Simulation summary

Q: What does MS0 give for a neutral Se vacancy (site 2 of 5) in HfPt3S3Se5 (space group Cm) (24-atom cell, from the pure elements) (remark: doubtful: it includes the strain energy of another functional's geometry)?
A: The energy of formation is 1.7 eV.

Task: estimate the HISS result for the (0001) face of Pt2Ag (space group P-3m1, no. 164) (t_film = 14.0 Å).
Answer: density of states N(E) averaged over approximately EF ± 0.2 eV 0.516 states/eV per atom

Task: estimate the DFT-LDA result for the (10-10) face of wurtzite cadmium oxide (t_film = 12.6 Å).
Answer: valence band maximum below the vacuum level 6.0 eV

Q: What does vdW-DF2 give for Ru6Pt (space group P-3m1)?
A: The density of states N(E) averaged over approximately EF ± 0.4 eV is 0.924 states/eV per atom.

Q: What does HSE give for the (11-20) face of Sc6TaO12 (space group R-3, no. 148) (t_film = 9.2 Å)?
A: The valence band maximum below the vacuum level is 6.3 eV.

Q: What does rVV10 give for PtTe (space group R-3m, no. 166)?
A: The density of states N(E) averaged over approximately EF ± 0.4 eV is 0.510 states/eV per atom.

Task: estimate the MACE-MPA-0 (machine-learned potential) result for La3Co2Ga3 (space group C2/m, no. 12).
Answer: V/N 22 Å3/atom

Q: What does r²SCAN+rVV10 give for Au(Zn) in stannite Cu2ZnSiTe4 (space group I-42m, no. 121) (1/4 substitution)?
A: The substitution energy E_sub is 1.0 eV.

Q: What does GGA-PBEsol give for the (001) surface of FePd5Cu6 (space group Immm) (17.2 Å film)?
A: The average nearest-neighbor distance ⟨dNN⟩ is 2.555 Å, the slab thickness d between the centres of the outermost atoms is 15.39 Å and the shortest interatomic distance is 2.495 Å.

Q: What does HSE give for the (11-20) face of Sc2AuGa3 (space group P3m1, no. 156) (t_film = 10.8 Å) (remark: doubtful: it includes the strain energy of another functional's geometry)?
A: The surface energy γ is 1.4 J m-2.

Q: What does r²SCAN give for Bi(In) in antiperovskite La3InO (1/8 substitution)?
A: The lattice parameter a is 5.081 Å, the avg. dopant–NN distance (12 neighbors) is 3.599 Å and the relative variation of the volume per atom is -0.193 %.

Q: What does HSE give for Sn(Pt)× (8-fold site) in Pt2Ni3Sn4 (space group P3m1, no. 156) (36-atom cell, chemical potentials of the pure elements) (remark: doubtful: it includes the strain energy of another functional's geometry)?
A: The energy of formation is 1.8 eV.

Q: What does r²SCAN+rVV10 give for In(Sn) in SrSnF6 (space group Fm-3m, no. 225) (1/4 substitution)?
A: The total spin moment ms of the cell is 0.986 Bohr magnetons and the highest spin magnetic moment among all atomic sites is 0.154 Bohr magnetons.

Task: estimate the HISS result for the (010) surface of HgZnS2 (space group Pna21) (7.9 Å film).
Answer: calculated Eg 3.0 eV

Task: estimate the TASK result for Sr substituting for Ba in BaTeS3 (space group Pnma) (25% Sr).
Answer: calculated maximum bandgap in the neighbourhood of the Fermi energy 2.654 eV and calculated HOMO-LUMO gap 2.654 eV

Task: estimate the MACE-MPA-0 (machine-learned potential) result for a neutral Mg interstitial in Mg2RhIn3 (space group Pmma) (24-atom cell, from the pure elements).
Answer: energy of formation 1.3 eV